Within B3LYP, Ba3MoN4 [Pbca] is found to have a calculated smallest direct gap of 3.17 eV, a D_calc of 5.17 g/cm^3 and a formation energy with respect to competing phases of -73 meV per atom.